First-principles data

We ran r2SCAN on a neutral vacancy on the Mg sublattice in MgGa<sub>3</sub> [P6<sub>3</sub>/mmc] (24-atom host supercell) and found that its mean outward shift of the defect site's first shell of neighbours is -0.112 Å and its largest shift of a host atom is 0.140 Å. We ran PBE on a neutral Si vacancy (site 1 of 6) in Ge2Si3 [Cm] (30-atom cell) and found that its mean outward shift of the defect site's first shell of neighbours is -0.285 Å and its largest shift of a host atom is 0.512 Å. When neutral antisite Zr on the Ti sublattice in ZrTiC<sub>2</sub> [P4/mmm] (32-atom host supercell) is calculated with PBE, the mean outward shift of the defect site's first shell of neighbours is 0.056 Å and the largest shift of a host atom is 0.057 Å. We ran PBE+D3(BJ) on a neutral vacancy on the Cl sublattice in CdI2-type anhydrous magnesium chloride (27-atom host supercell) and found that its mean outward shift of the defect site's first shell of neighbours is -0.042 Å and its largest shift of a host atom is 0.072 Å. We ran PBE on a neutral vacancy on the N sublattice (site 4 of 4) in GeSi<sub>2</sub>N<sub>4</sub> [Cc] (28-atom host supercell) and found that its mean outward shift of the defect site's first shell of neighbours is -0.067 Å and its largest shift of a host atom is 0.343 Å. We ran PBE on a neutral vacancy on the N sublattice (site 3 of 4) in In<sub>3</sub>AlN<sub>4</sub> [R3m] (32-atom host supercell) (remark: doubtful: the result may have an error that comes from the set-up or the analysis) and found that its mean outward shift of the defect site's first shell of neighbours is 0.153 Å. We ran PBE+D3(BJ) on a neutral vacancy on the S sublattice in NbMoSSe<sub>3</sub> [P3m1] (24-atom host supercell) and found that its mean outward shift of the defect site's first shell of neighbours is -0.006 Å and its largest shift of a host atom is 0.076 Å. We ran PBEsol on a neutral Al vacancy in Ga3AlPAs3 [Pm] (32-atom cell) and found that its mean outward shift of the defect site's first shell of neighbours is -0.228 Å and its largest shift of a host atom is 0.280 Å.